First-principles data

* Cl segregated to the Ir(111)/Ru(0001) coherent interface, area per solute 0.77 nm², surface cell ratio 1:1, relative rotation 0°, residual Ru strain 0.5% / 0.5%: RPBE (remark: the same calculation in r2SCAN missed its lab check; an idealized interface, with no sites tried inside the Ru; the conductor would break within itself first) Rice-Wang strengthening energy per solute atom (positive = strengthening, negative = embrittling), solute remaining on the Ir surface -5.26 eV
* the gas-phase dissociative ionization e⁻ + Ir(acac)(C2H4) → Ir(C2H4) + acac⁺ (rearranged) + 2 e⁻, acac: acetylacetonato: PBE0-D3(BJ)//ωB97X-D3(BJ) (remark: not checked against measurements) reaction threshold energy from thermochemistry at 0 K 12.06 eV
* MgO (Fm3̄m), substitutional Pd impurity at the Mg site, most stable configuration of each charge state: DD-r2SCAN (remark: the supercell may bias an open shell's anisotropy; not checked against measurements) lowest principal value of the defect elastic dipole, q = +1, Fermi energy at the valence-band maximum (expansion positive) 1.6 eV, intermediate principal value of the elastic dipole tensor (positive = expansive) for charge state +1, Fermi level at the VBM 1.6 eV, maximum eigenvalue of the elastic dipole tensor P_ij for q = +1 and E_F = E_VBM (positive = expansive) 7.9 eV
* β-Si₃N₄, substitutional P impurity at the Si site, charge state -1, Cs symmetry: r2SCAN (remark: further local modes may be missing) ⟨d(P–N)⟩ over 3 N neighbors of the defect P 1.755 Å, total spin moment m_spin 0 μB